According to optB88-vdW//r2SCAN+rVV10, the reaction Hf(NMe2)4 → C8H23HfN4* + H* (by C-H scission; Hf(NMe2)4 = tetrakis(dimethylamido)hafnium) at a full inhibitor layer of pyridine (bound by pyridine → C5H4N* + ½ H2; 4.7 per nm²) on clean (110) facet of W (1.48 nm² supercell) (remark: not checked against measurements; the inhibitors move aside, over an unknown barrier) has a TS energy relative to separated reactants of 1.54 eV, an energy barrier with respect to the adsorbed state of 2.39 eV, a TS energy on the inhibited surface relative to that on the uninhibited surface, each at its best site of 4.47 eV and a ΔE_r for forming the adsorbed products from the non-interacting reactants of 0.67 eV. According to optB88-vdW//r2SCAN+rVV10, the reaction O-H* + RuCpEt(CO)2 → O-RuEt(CO)2* + CpH (RuCpEt(CO)2 = dicarbonyl(cyclopentadienyl)(ethyl)ruthenium) at a full inhibitor layer of (dimethylamino)trimethylsilane (bound by SiMe3(NMe2) + H* → SiC3H9* + C2H7N; 2.8 per nm²), less one molecule per cell, on a-SiO2 (4.1 OH/nm²) (1.45 nm² supercell) (remark: not checked against measurements; one patch of a glass that a learned potential made; the slab has a lower form) has a TS energy relative to separated reactants of 0.79 eV, an energy barrier with respect to the adsorbed state of 1.74 eV, a TS energy on the inhibited surface relative to that on the uninhibited surface, each at its best site of 0.66 eV, a ΔE_r for forming the adsorbed products from the non-interacting reactants of 0.33 eV and a ΔE_rxn (separated reactants → separated products) of 1.22 eV. At the r2SCAN+rVV10 level, the reaction O-H* + Si2Cl6 → O-Si(SiCl3)Cl2* + HCl (first ligand exchange; SiCl3 = trichlorosilyl) on hydroxylated α-Al2O3 substrate, (0001) face, bridging OH site density 15.3 nm⁻² (1.37 nm² surface cell) (remark: this method missed its lab check on barriers) shows a transition state energy with respect to the isolated reactants of 0.17 eV. According to r2SCAN+rVV10, the reaction HfCl4 → HfCl4* (between the inhibitors) at a full inhibitor layer of 3-hexyne (bound by hexyne → C6H9* + ½ H2; 3.3 per nm²), less one molecule per cell, on clean (110) facet of Mo (1.54 nm² supercell) (remark: not checked against measurements; the top may be a constrained point on the way into the layer) has a TS energy relative to separated reactants of -0.35 eV and an energy barrier with respect to the adsorbed state of 0.20 eV. According to rev-vdW-DF2 on r2SCAN+rVV10 geometries, the reaction Ti-O + H2O → Ti-OH + H-O of one molecule with one Ti-O bond in vitreous TiSi2O6 (at a representative 1.8 Å Ti–O bond, with the attacked Ti coordinated by 5 O, and the leaving O by 1 Si and 1 Ti at 123° to that bond) (remark: barely checked against measurements; a learned potential made the glass; probably about 0.2 eV too low, to judge by coupled cluster on molecules; the search is unsure in glasses with a metal; the attacked bond doesn't fully break; a higher saddle may lie on the way) has a ΔE‡ (relative to the separated gas molecule and glass) of 0.57 eV. According to rev-vdW-DF2//r2SCAN+rVV10, the reaction [C4H9O3P]H* + Hf(NMe2)4 → [C4H9O3P]Hf(NMe2)3* + HNMe2 (Hf(NMe2)4 = tetrakis(dimethylamido)hafnium) at a full inhibitor layer of butylphosphonic acid (bound by BuPO3H2 → PC4H10O3* + H*; 3.8 per nm²), less one molecule per cell, on pristine C54-TiSi2(001) (1.57 nm² supercell) (remark: not checked against measurements; from a constrained structure, not a true saddle; the slab has a lower form; the true top may be higher) has a TS energy relative to separated reactants of -0.32 eV and an energy barrier with respect to the adsorbed state of 0.50 eV. According to ωB97M-V//r2SCAN+rVV10, the reaction N-H* + HfCl4 → N-HfCl3* + HCl at a full inhibitor layer of 1,2,4-triazole (bound by triazole + NH2* → C2H2N3* + NH3; 3.4 per nm²) on NH2/NH-terminated amorphous Si3N4 (4.3 NH2/nm², 4.3 NH/nm²) (1.16 nm² supercell) (remark: not checked against measurements; its edge-sharing tetrahedra may be unusually reactive; one patch of a glass that a learned potential made; the slab has a lower form) has a TS energy relative to separated reactants of 0.28 eV, an energy barrier with respect to the adsorbed state of 2.08 eV, a TS energy on the inhibited surface relative to that on the uninhibited surface, each at its best site of 1.60 eV, a ΔE_r for forming the adsorbed products from the non-interacting reactants of -0.29 eV and a ΔE_rxn (separated reactants → separated products) of 0.07 eV. According to r2SCAN+rVV10, the reaction Ti-O + H2 → Ti-H + H-O of one molecule with one Ti-O bond in vitreous TiO2 (one bond chosen for a low-lying TS, d(Ti–O) = 1.87 Å, ∠Ti–O–Ti = 101° and 124° from this bond, 5 O on the attacked Ti, 3 Ti on the leaving O) (remark: barely checked against measurements; a learned potential made the glass; other bonds change too; probably about 0.2 eV too low, to judge by coupled cluster on molecules; the search is unsure in glasses with a metal; reducing the cations instead may be far more favourable; the attacked bond doesn't fully break) has a ΔE‡ (relative to the separated gas molecule and glass) of 1.13 eV. According to r2SCAN+rVV10, the reaction Mo(NtBu)2(NMe2)2 → Mo(NtBu)2(NMe2)* + NMe2* (Mo(NtBu)2(NMe2)2 = bis(tert-butylimido)bis(dimethylamido)molybdenum) at a full inhibitor layer of trimethoxy(propyl)silane (bound by Si(nPr)(OMe)3 → SiC5H13O2* + CH3O*; 1.7 per nm²), less one molecule per cell, on TiN (100), bare (1.78 nm² supercell) (remark: not checked against measurements; from a constrained structure, not a true saddle) has a TS energy relative to separated reactants of 0.24 eV, an energy barrier with respect to the adsorbed state of 1.52 eV and a TS energy on the inhibited surface relative to that on the uninhibited surface, each at its best site of 3.27 eV. At the optB88-vdW//r2SCAN+rVV10 level, the reaction Hf(NEtMe)4 → Hf(NEtMe)3* + NEtMe* (Hf(NEtMe)4 = tetrakis(ethylmethylamido)hafnium) at a full inhibitor layer of bis(dimethylamino)dimethylsilane (bound by SiMe2(NMe2)2 → SiC6H17N2* + ½ H2; 1.9 per nm²), less one molecule per cell, on clean (0001) facet of Ru (1.57 nm² supercell) (remark: not checked against measurements; an unconfirmed saddle) shows a TS energy relative to separated reactants of 0.06 eV, an energy barrier with respect to the adsorbed state of 1.64 eV and a TS energy on the inhibited surface relative to that on the uninhibited surface, each at its best site of 2.38 eV. According to rev-vdW-DF2//r2SCAN+rVV10, the reaction O-H* + MoO2Cl2 → O-MoO2Cl* + HCl at a full inhibitor layer of butanethiol (bound by BuSH + OH* → C4H9S* + H2O; 4.1 per nm²), less one molecule per cell, on amorphous MoO3 with 4.1 OH per nm² (a model of molybdenum's native oxide) (1.46 nm² cell) (remark: not checked against measurements; one patch of a glass that a learned potential made) has a TS energy relative to separated reactants of 0.02 eV, an energy barrier with respect to the adsorbed state of 0.84 eV, a TS energy on the inhibited surface relative to that on the uninhibited surface, each at its best site of -0.15 eV, a ΔE_r for forming the adsorbed products from the non-interacting reactants of 0.02 eV and a ΔE_rxn (separated reactants → separated products) of 0.25 eV. At the optB88-vdW//r2SCAN+rVV10 level, the reaction [C3H7Cl2Si]* + HfCp(NMe2)3 → NMe2* + [C3H7Cl2Si]Hf(C5H5)(NMe2)2* (HfCp(NMe2)3 = (cyclopentadienyl)tris(dimethylamido)hafnium) at a full inhibitor layer of trichloro(propyl)silane (bound by Si(nPr)Cl3 → SiC3H7Cl2* + Cl*; 2.0 per nm²) on clean (111) facet of Cu (1.48 nm² supercell) (remark: not checked against measurements; an unconfirmed saddle) shows a TS energy relative to separated reactants of 0.49 eV and an energy barrier with respect to the adsorbed state of 1.54 eV.